TASK gives an In dangling bond (backed by two As and one O) near the interface of Al2O3 on In-terminated InAs(001) (0.5 Å into the InAs from interface 2, the lower cation-terminated (001) face of InAs against Al2O3) (remark: one site in one model; shallow levels aren't counted; a nearby site is lower; a lower state of another sort isn't counted) a stable charge across the gap of InAs of 1 e.

optB88-vdW//rev-vdW-DF2 gives Rh(C2H4)2(acac) adsorbed on Rh(211) precovered with 4.5 Si per nm² (1.78 nm² cell, acac: acetylacetonate) (remark: the same calculation in rev-vdW-DF2 missed its lab check on clean surfaces; it binds differently on the clean surface) a change in adsorption energy from the clean surface (positive if weaker) of -0.14 eV.

optB88-vdW//rev-vdW-DF2 predicts that the reaction Si2H6* → 2 SiH3* on Ru/Si-terminated CsCl-type RuSi(110) precovered with 3.1 PF3 per nm² (0.97 nm² cell) (remark: the same calculation in rev-vdW-DF2 missed its lab check on clean surfaces' barriers; the barrier may be too low, as DFT didn't follow the whole path) has a reverse activation barrier from the separately adsorbed products of 1.28 eV, an energy of the transition state relative to the gas-phase reactant of -1.03 eV and an energy of the transition state less that on the clean surface, both relative to the gas of 0.67 eV.

HSE06 gives the N–N complex (NO–NO) in C-type yttrium oxide (charge +2, spin 1, about C2 symmetry, nucleus: Y with 5 O at 2.17 to 2.28 Å and 1 N at 2.56 Å, 2.56 Å from the atom with the most spin, mean of 4 alike) (remark: the isotropic part lacks core polarization) an isotropic ⁸⁹Y hyperfine coupling a of -9.59 MHz and an axial ⁸⁹Y hyperfine coupling b (A∥ = a + 2b) of -1.32 MHz.

rev-vdW-DF2 gives the reaction Ni(CH2CHCH2)(Cp)* → Ni(CH2CCH2)(Cp)* + H* on Si-terminated NiSi2(111) precovered with 5.2 I per nm² (1.15 nm² cell) (remark: this method missed its lab check on clean surfaces' barriers; any barrier to entering the layer is left out) an energy of the transition state relative to the gas-phase reactant of 0.06 eV.

DD-PBE0 on HSE06 geometries gives vanadium (V, which isn't a vacancy) on Ga's site in zinc-blende GaAs (F-43m) (charge -1, spin 3/2, about C3v symmetry, nucleus: Ga with 4 As at 2.42 to 2.46 Å, 3.93 Å from the atom with the most spin, mean of 3 alike) (remark: rough, as it's sensitive to the k-mesh; the isotropic part lacks core polarization) an isotropic ⁶⁹Ga hyperfine coupling a of 15.4 MHz and an axial ⁶⁹Ga hyperfine coupling b (A∥ = a + 2b) of 0.38 MHz.

HSE06 predicts that Fe on B's site in BN (F-43m) (charge 0, spin 5/2, about Td symmetry, nucleus: B with 4 N at 1.53 to 1.58 Å, 2.61 Å from the atom with the most spin, mean of 12 alike) (remark: in a test radical the isotropic part was over 25% off the all-electron value) has an isotropic ¹¹B hyperfine coupling a of 1.64 MHz and an axial ¹¹B hyperfine coupling b (A∥ = a + 2b) of 1.28 MHz.

HSE06-D3//r2SCAN+rVV10 gives C2H4 on the 2×1 reconstructed Ge(100) surface terminated by one Cl per dimer atom (coverage 0.78 per nm², intact) (remark: not checked against measurements; at best metastable, as a reacted form is lower in r2SCAN+rVV10) an adsorption energy (negative if bound) of -0.18 eV.

optB86b-vdW on r2SCAN geometries gives interstitial Sn in TaB2 (P6/mmm) (remark: not checked against measurements; it pushes an atom of B off its site) a solution energy (against bulk Sn) of 13.12 eV.

RPBE//rev-vdW-DF2 predicts that H2 adsorbed on Si-terminated TaSi2(10-12) precovered with 9.2 Cl per nm² (1.53 nm² cell) (remark: may include a further rebuilding of the surface; the layer is metastable; a rough estimate, and no saddle) has an energy to press the molecule through the layer, relative to the gas of 0.96 eV.

r2SCAN+rVV10 gives Mg substituting for Al at the coincidence interface of Al-terminated θ-CuAl2(001) with two sheets of graphene (one solute atom per 1.08 nm², matched at 3:20 surface cells, rotated by 15°, graphene strained by 3.5% and -0.4%) (remark: not checked against measurements; an idealized interface, with no sites tried inside the graphene) a free-surface segregation energy from a substitutional site in bulk CuAl2 (negative if bound) (solute on the CuAl2 fracture surface) of -0.41 eV.

HSE06 gives a substitutional Hg impurity at the Ti site (HgTi) in tetragonal strontium titanate (I4/mcm) (charge -1, spin 1/2, about C1 symmetry, nucleus: O with 1 Ti at 1.76 Å, 1 Hg at 2.26 Å and 3 Sr at 2.48 to 2.88 Å, 2.26 Å from the atom with the most spin) (remark: this charge is never the stable one; some of the distortion may be the host's own) a net p spin on the atom (in its PAW sphere) of -0.004 electrons.

harmonic transition-state theory on r2SCAN+rVV10//rev-vdW-DF2 gives the reaction Si2H6* + Cl* → SiH3SiH2* + HCl* on Ru(0001) precovered with 5.9 Cl per nm² (1.02 nm² cell) (remark: the same calculation in rev-vdW-DF2 missed its lab check on clean surfaces' barriers; an adsorbate has partly split; the barrier may be too high, as the path starts above the reactants' lowest state; a lower path, on which other bonds change too, may exist; the barrier may be too low, as DFT didn't follow the whole path) a log10 of the backward rate constant in s⁻¹ (300 °C, per site at unit coverages) of -1.4.

r2SCAN on r2SCAN+rVV10 geometries gives an F atom (bonded to N; one of 3 alike) of intact adsorbed NF3 on bare TiO2 anatase (101) surface (coverage 0.86 per nm²) (remark: at best metastable, as a reacted form is lower) a Bader charge of F (ground state) of -0.28 e.

HISS gives the P–vacancy complex (PN–VN) in wurtzite gallium nitride (net spin 0 μB at charge +3 and 1 μB at charge +2) (remark: one charge is never the lowest (negative U)) a mass-weighted displacement ΔQ between the charge states (+3/+2) of 3.98 amu^½ Å and a largest displacement of an atom between the charge states (+3/+2) of 0.27 Å.

LAK on r2SCAN geometries predicts that a Zn atom (bonded to 4 O; 3.73 Å from the defect) at interstitial H (charge -1; as a hydroxyl; nearest metals Ga at 2.3 Å, Ga at 2.4 Å, In at 2.8 Å, In at 2.8 Å and Zn at 2.9 Å) in amorphous 1:1:2 indium-gallium-zinc oxide (remark: such values missed their lab check; a learned potential made the glass; it may ionize in a larger cell; metals trap two of the electrons, and in HSE06 such forms are almost never as stable as charge +1; includes a lasting rearrangement of the glass) has a quadrupole coupling C_Q of ⁶⁷Zn of -21.8 MHz.

r2SCAN molecular dynamics gives one impact of a neutral 25 eV Kr atom on pristine monoclinic HfO2(-111) (incident along the normal, on a line that passes 0.80 Å from O 1.2 Å below the top and 1.59 Å from Hf 1.2 Å below the top, slab at 0 K, depths below the host's highest atom, negative above it) (remark: one trajectory, not a mean) a depth of the projectile (at 1.3 fs) of -3.05 Å, a depth of the projectile (at 9.8 fs) of -2.40 Å, a depth of the projectile (at 18.4 fs) of -1.75 Å, a depth of the projectile (at 27 fs) of -1.11 Å, a depth of the projectile (at 35.7 fs) of -0.50 Å and a depth of the projectile (at 47.2 fs) of 0.10 Å.

rev-vdW-DF2 gives the reaction CH3CHCH2N(CH3)CH3* → CH3N(CH3)CH2CHCH2* + H* on Al/Cu-terminated θ-CuAl2(101) (remark: this method missed its lab check) an activation barrier from the adsorbed reactant of 1.48 eV.

LAK ΔSCF on r2SCAN geometries predicts that the O atom (of those within 4 Å) whose 1s level changes most at interstitial H (charge -1) in amorphous-phase In2O3 (remark: not checked against measurements; a learned potential made the glass; some sites aren't minima in HSE06; some sites include a lasting rearrangement of the glass; most sites probably have a lower form) has a scatter (1σ) of the core-level O 1s binding-energy shift (over 28 sites) of 0.30 eV.

PBEsol on HSE06 geometries predicts that C on N's site next to C on N's site in wurtzite AlN (P63mc) (charge -1, spin 1/2, about Cs symmetry, nucleus: Al with 1 C at 1.91 Å and 3 N at 1.91 to 1.93 Å, 1.91 Å from the atom with the most spin) has a quadrupole coupling eQVzz/h of ²⁷Al of -7.65 MHz and a net spin on the atom (in its Voronoi cell) of 0.004 electrons.

PBEsol (partly with r2SCAN force constants) + T-matrix and Boltzmann transport gives the Al interstitial (Al(i)) in zinc-blende gallium antimonide (F-43m) (charge +1, no free-carrier scattering, 1e20 defects/cm³) (remark: the same calculation in r2SCAN missed its lab check on dopants that give free carriers; the defect's scattering is probably a little low; from a small supercell, whose images affect the defect strongly; the host's gap nearly or wholly closes in this functional) a mean phonon-defect scattering rate from the force-constant change alone (0.5 THz) of 0.071 ns⁻¹, a mean phonon-defect scattering rate from the force-constant change alone (1 THz) of 2.7 ns⁻¹, a mean phonon-defect scattering rate from the force-constant change alone (1.5 THz) of 38 ns⁻¹, a mean phonon-defect scattering rate from the force-constant change alone (2 THz) of 56 ns⁻¹ and a mean phonon-defect scattering rate from the force-constant change alone (3 THz) of 60 ns⁻¹.

r2SCAN ΔSCF on r2SCAN+rVV10 geometries gives an S atom (bonded to 4 W of the surface) of reacted SF4 (split into S (on W) and 4 × F (on W)) on bare W(110) (coverage 0.88 per nm²) (remark: its lab check passed, but had no case like this; other products may be lower) a core-level S 2p3/2 binding energy (from the Fermi level, calibrated to one measured line) of 161.90 eV.

transition-state theory on r2SCAN+rVV10 predicts that one HCl molecule in SiO2 (amorphous, ordinary density, from bond switching) (at one cell's bottleneck, in a ring of 7 Si and 7 O atoms, centred 2.27 Å from the nearest atom of the undisturbed glass, closest contact H to O 1.92 Å) (remark: not checked against measurements; the glass is a bond-switching model; the top is approximate, as no saddle converged; uncertain by an order of magnitude or more; a real film may be far more permeable) has a log10 of the permeability in mol/(m s Pa) (that cell's, dilute gas, 200 °C) of -26.8, a log10 of the permeability in mol/(m s Pa) (that cell's, dilute gas, 400 °C) of -23.4 and a log10 of the permeability in mol/(m s Pa) (that cell's, dilute gas, 900 °C) of -19.9.

rev-vdW-DF2 predicts that solid C4HF10Sb (SMILES FC(F)(F)[C](F)(F)[SbH][C](F)(F)C(F)(F)F) (molecular crystal, space group P21/c, 4 formula units per primitive cell, an ordered model of a disordered crystal) has a density of 2.673 g/cm³ and a lattice constant along the unique axis of 14.637 Å.

r2SCAN predicts that a substitutional Cu impurity at the La site (CuLa) in hexagonal lanthanum oxide (net spin 1 μB at charge +1 and 0 μB at charge 0) (remark: it has rearranged away from the named sites; the same atoms are lower as another defect; from an extrapolated curve; such values missed their lab check) has a relaxation energy (charge +1, from the geometry of charge 0) of 0.45 eV and a Huang Rhys factor (charge +1, from the geometry of charge 0) of 14.

RPBE//r2SCAN+rVV10 gives the reaction Mg(dmae)2* → Mg vacancy + Mg(dmae)2(g) (dmae = 2-dimethylaminoethoxide) at a top Mg atom (originally bonded to 5 F) on MgF2(110) facet (1.58 nm² cell) (remark: not checked against measurements; a state may be metastable) a desorption energy of the etch product of 2.61 eV.

RPBE//rev-vdW-DF2 gives Mo(C6H6)2* on the Si-terminated hexagonal MoSi2(10-11) surface (remark: the same calculation in rev-vdW-DF2 missed its lab check) an adsorption energy (negative if bound) of -0.21 eV.

r2SCAN molecular dynamics predicts that the recoil ejection of SiH from the surface of initially clean Si(100)-p(2×2) (asymmetric dimers) with 0.8 HBr/nm² added (kick along the outward normal to the group SiH as a whole, which has 3 Si-Si bonds to the surface and whose Si lies 2.02 Å below the highest atom, 1.18 nm² cell at 0 K, one trajectory after a recoil of 8.174 eV) has a magnetic moment within the SiH's atomic spheres (at 7.47 fs) of 0.00 μB, a magnetic moment within the SiH's atomic spheres (at 15.62 fs) of 0.00 μB, a magnetic moment within the SiH's atomic spheres (at 26.1 fs) of 0.00 μB, a magnetic moment within the SiH's atomic spheres (at 39.28 fs) of 0.29 μB, a magnetic moment within the SiH's atomic spheres (at 56.06 fs) of 0.24 μB and a magnetic moment within the SiH's atomic spheres (at 76.09 fs) of 0.24 μB.

r2SCAN on PBEsol geometries gives randomly distributed substitutional Mg on Ti sites in titanium disilicide (Fddd) (6.2 per 100 lattice sites, or 19% of the Ti sites) a density of states at the Fermi level of 0.36 states/(eV atom).

r2SCAN gives a Zn atom (bonded to 4 O; 3.46 Å from the defect) at an O vacancy holding one H (charge -1; as H on metal; the missing O was bonded to 3 In and 1 Zn; nearest metals In at 1.6 Å, In at 2.0 Å, Zn at 2.3 Å, In at 2.7 Å and In at 3.6 Å) in a-In-Zn-O (cation ratio In:Zn = 1:3) (remark: such values missed their lab check; a learned potential made the glass; it may ionize in a larger cell; metals trap two of the electrons, and in HSE06 such forms are almost never as stable as charge +1) a quadrupole coupling C_Q of ⁶⁷Zn of 25.4 MHz and a field-gradient asymmetry η of 0.34.

PBEsol on HSE06 geometries predicts that the Al–vacancy complex (AlZr–VO) in m-zirconia (charge 0, spin 1/2, on the O site with 3 Zr at a mean 2.09 Å, about C1 symmetry, nucleus: Zr with 6 O at 2.04 to 2.26 Å, with the most spin) (remark: not checked against measurements) has a quadrupole coupling eQVzz/h of ⁹¹Zr of -51.5 MHz.

HSE06 on r2SCAN geometries predicts that an O atom (bonded to 2 Ga and 2 Zn; 3.72 Å from the defect) at interstitial H (charge +1; as a hydroxyl; nearest metals Ga at 2.4 Å, Ga at 2.4 Å, Ga at 2.4 Å, Ga at 2.5 Å and Ga at 2.9 Å) in amorphous Ga-Zn oxide (Ga:Zn = 5:1) (remark: such values missed their lab check; a learned potential made the glass) has a quadrupole coupling C_Q of ¹⁷O of -3.01 MHz.